Compound, Symmetry, Theory, Result
CoV₂S₄, C2/m, r²SCAN, V quadrupolar coupling constant C_Q (absolute value) 3.16 MHz; highest NQR transition frequency for V 0.631 MHz
CaMgPuN₃, P2₁/m, r²SCAN, Mg quadrupolar coupling constant C_Q (absolute value) 1.54 MHz; highest NQR transition frequency for Mg 0.410 MHz